## amorphous In-Zn oxide (In:Zn = 1:5), Zn atom (bonded to 4 O; 3.59 Å from the defect) (the lower in coupling of 2 such) at an O vacancy holding one H (charge +1; as H on metal; the missing O was bonded to 2 In and 2 Zn; nearest metals Zn at 2.0 Å, Zn at 2.0 Å, In at 2.2 Å, In at 2.9 Å and Zn at 3.2 Å)
r2SCAN meta-GGA results
remark: such values missed their lab check; a learned potential made the glass
QCC C_Q for Zn-67: -19.0 MHz
asymmetry parameter of the nuclear quadrupole interaction: 0.62

## non-crystalline Ga-Zn oxide of metal composition Ga:Zn = 2:1, Zn atom (bonded to 5 O; to 4 O without the defect; 3.92 Å from the defect) at an O vacancy with one H 2.0 Å away (charge -1; as H on metal; the missing O was bonded to 2 Ga and 2 Zn; the metals nearest to the vacant site are Ga at 1.5 Å, Zn at 1.6 Å, Ga at 2.0 Å, Zn at 2.7 Å and Zn at 2.8 Å)
r2SCAN meta-GGA results
remark: such values missed their lab check; a learned potential made the glass; metals trap two of the electrons
QCC C_Q for Zn-67: 25.2 MHz
asymmetry parameter of the nuclear quadrupole interaction: 0.35

## a-InGaZnO (In:Ga:Zn = 1:3:6), Zn atom (bonded to 4 O at 1.89 to 2.05 Å), non-defective cell, melt-quench realization 8
r2SCAN meta-GGA results
remark: such values missed their lab check; a learned potential made the glass; the sign means little, as η is near 1
QCC C_Q for Zn-67: -18.4 MHz
asymmetry parameter of the nuclear quadrupole interaction: 0.91

## amorphous In-Zn oxide (In:Zn = 1:3), Zn atom (bonded to 4 O; 2.41 Å from the defect) at an O vacancy with one H 3.7 Å away (charge -1; as H on metal; the missing O was bonded to 4 Zn; the metals nearest to the vacant site are Zn at 1.3 Å, Zn at 1.7 Å, Zn at 1.7 Å, Zn at 2.8 Å and In at 3.3 Å)
r2SCAN meta-GGA results
remark: such values missed their lab check; a learned potential made the glass; it may ionize in a larger cell; metals trap two of the electrons, and in HSE06 such forms are almost never as stable as charge +1; includes a lasting rearrangement of the glass
QCC C_Q for Zn-67: 31.0 MHz
asymmetry parameter of the nuclear quadrupole interaction: 0.27

## amorphous In-Ga-Zn oxide (In:Ga:Zn = 2:1:3), Zn atom (bonded to 4 O; 3.21 Å from the defect) at an O vacancy holding one H (charge -1; as H on metal; the missing O was bonded to 2 In, 1 Ga and 1 Zn; nearest metals In at 1.8 Å, In at 2.2 Å, Ga at 2.4 Å, Zn at 2.8 Å and Zn at 3.4 Å)
LAK on r2SCAN geometries results
remark: such values missed their lab check; a learned potential made the glass; it may ionize in a larger cell; metals trap two of the electrons, and in HSE06 such forms are almost never as stable as charge +1; includes a lasting rearrangement of the glass
QCC C_Q for Zn-67: 25.0 MHz

## amorphous Ga-Zn oxide (Ga:Zn = 1:2), Zn atom (bonded to 4 O; 3.73 Å from the defect) at an O vacancy with one H 3.9 Å away (charge -1; as H on metal; the missing O was bonded to 1 Ga and 3 Zn; the metals nearest to the vacant site are Zn at 1.5 Å, Zn at 1.6 Å, Zn at 1.8 Å, Zn at 2.0 Å and Zn at 3.3 Å)
LAK on r2SCAN geometries results
remark: such values missed their lab check; a learned potential made the glass; metals trap two of the electrons, and in HSE06 such forms are almost never as stable as charge +1
QCC C_Q for Zn-67: 12.2 MHz

## amorphous In-Ga-Zn oxide (In:Ga:Zn = 1:1:2), Zn atom (bonded to 4 O; 3.94 Å from the defect) at an O vacancy (charge 0; the missing O was bonded to 2 In and 1 Ga; nearest metals Ga at 1.5 Å, In at 1.7 Å, In at 2.2 Å, Ga at 3.3 Å and Ga at 3.5 Å)
r2SCAN meta-GGA results
remark: such values missed their lab check; a learned potential made the glass
QCC C_Q for Zn-67: 19.1 MHz
asymmetry parameter of the nuclear quadrupole interaction: 0.58

## non-crystalline In-Zn oxide of metal composition In:Zn = 1:2, Zn atom (bonded to 4 O; 3.76 Å from the defect) at an O vacancy (charge +2; the missing O was bonded to 1 In and 3 Zn; nearest metals Zn at 1.8 Å, In at 2.5 Å, Zn at 2.5 Å, Zn at 2.6 Å and In at 3.3 Å)
LAK on r2SCAN geometries results
remark: such values missed their lab check; a learned potential made the glass; includes a lasting rearrangement of the glass
QCC C_Q for Zn-67: 25.1 MHz

## amorphous In-Ga-Zn oxide (In:Ga:Zn = 1:3:2), Zn atom (bonded to 5 O; 3.85 Å from the defect) at an O vacancy holding one H (charge -1; as H on metal; the missing O was bonded to 2 Ga and 2 Zn; nearest metals Ga at 1.8 Å, Zn at 2.2 Å, Ga at 2.4 Å, Zn at 3.3 Å and Ga at 3.6 Å)
r2SCAN meta-GGA results
remark: such values missed their lab check; a learned potential made the glass; metals trap two of the electrons, and in HSE06 such forms are almost never as stable as charge +1
QCC C_Q for Zn-67: -15.0 MHz
asymmetry parameter of the nuclear quadrupole interaction: 0.79

## amorphous In-Zn oxide (In:Zn = 2:1), Zn atom (bonded to 4 O at 1.91 to 2.07 Å), defect-free, quenched sample 3
HSE06 on r2SCAN geometries results
remark: such values missed their lab check; a learned potential made the glass
QCC C_Q for Zn-67: -14.9 MHz

## non-crystalline Ga-Zn oxide of metal composition Ga:Zn = 1:1, Zn atom (bonded to 4 O at 1.93 to 2.02 Å), non-defective cell, melt-quench realization 7
HSE06 on r2SCAN geometries results
remark: such values missed their lab check; a learned potential made the glass
QCC C_Q for Zn-67: -19.2 MHz

## non-crystalline Ga-Zn oxide of metal composition Ga:Zn = 1:5, Zn atom (bonded to 4 O at 1.93 to 1.99 Å) (the higher in coupling of 2 such), non-defective cell, melt-quench realization 4
HSE06 on r2SCAN geometries results
remark: such values missed their lab check; a learned potential made the glass
QCC C_Q for Zn-67: 22.3 MHz

## amorphous In-Ga-Zn oxide (In:Ga:Zn = 2:1:1), Zn atom (bonded to 5 O; 3.92 Å from the defect) at an O vacancy holding one H (charge -1; as H on metal; the missing O was bonded to 1 Ga and 2 Zn; nearest metals Zn at 1.6 Å, Ga at 1.6 Å, Zn at 2.6 Å, Zn at 2.7 Å and Zn at 3.4 Å)
HSE06 on r2SCAN geometries results
remark: such values missed their lab check; a learned potential made the glass; it may ionize in a larger cell; metals trap two of the electrons, and in HSE06 such forms are almost never as stable as charge +1
QCC C_Q for Zn-67: -25.6 MHz

## a-InGaZnO4 (cooling rate 3 K/ps), Zn atom (with a share of the trapped electrons; neighbours O at 1.96, 2.21 and 2.31 Å; nearest metal Zn at 2.53 Å; 1.57 Å from the defect) at an O vacancy with one H 3.4 Å away (charge -1; as H on metal; the missing O was bonded to 2 Ga and 2 Zn; the metals nearest to the vacant site are Zn at 1.3 Å, Zn at 1.6 Å, Ga at 2.3 Å, In at 2.8 Å and Ga at 3.2 Å)
LAK on r2SCAN geometries results
remark: such values missed their lab check; a learned potential made the glass; it may ionize in a larger cell; metals trap two of the electrons, and in HSE06 such forms are almost never as stable as charge +1
QCC C_Q for Zn-67: -30.5 MHz
asymmetry parameter of the nuclear quadrupole interaction: 0.20

## a-InGaZnO (In:Ga:Zn = 1:1:4), Zn atom (bonded to 4 O; 3.24 Å from the defect) at interstitial H (charge -1; as H on metal; nearest metals In at 1.8 Å, In at 2.1 Å, Zn at 2.2 Å, Zn at 2.4 Å and Zn at 3.2 Å)
r2SCAN meta-GGA results
remark: such values missed their lab check; a learned potential made the glass; usually not the lowest form at this charge
QCC C_Q for Zn-67: -17.2 MHz
asymmetry parameter of the nuclear quadrupole interaction: 0.35

## a-InGaZnO (In:Ga:Zn = 3:1:1), Zn atom (bonded to 4 O; 3.26 Å from the defect) at interstitial H (charge -1; as a hydroxyl; nearest metals Ga at 2.5 Å, In at 2.6 Å, In at 2.7 Å, Zn at 2.8 Å and In at 2.8 Å)
HSE06 on r2SCAN geometries results
remark: such values missed their lab check; a learned potential made the glass; it may ionize in a larger cell; metals trap two of the electrons, and in HSE06 such forms are almost never as stable as charge +1
QCC C_Q for Zn-67: -27.8 MHz

## a-InGaZnO (In:Ga:Zn = 1:2:1), Zn atom (bonded to 5 O; to 6 O without the defect; 2.65 Å from the defect) at an O vacancy (charge +2; the missing O was bonded to 2 Ga and 1 Zn; nearest metals Ga at 2.5 Å, Zn at 2.7 Å, Ga at 2.7 Å, Ga at 2.9 Å and Ga at 3.1 Å)
LAK on r2SCAN geometries results
remark: such values missed their lab check; a learned potential made the glass
QCC C_Q for Zn-67: -19.5 MHz

## non-crystalline In-Zn oxide of metal composition In:Zn = 1:1, Zn atom (neighbours O at 1.90, 1.94, 2.03 and 2.18 Å; nearest metal In at 2.77 Å; 2.93 Å from the defect) at interstitial H (charge +1; as a hydroxyl; nearest metals Zn at 2.5 Å, Zn at 2.5 Å, Zn at 2.5 Å, In at 2.7 Å and In at 2.8 Å)
r2SCAN meta-GGA results
remark: such values missed their lab check; a learned potential made the glass; includes a lasting rearrangement of the glass
QCC C_Q for Zn-67: 32.3 MHz
asymmetry parameter of the nuclear quadrupole interaction: 0.69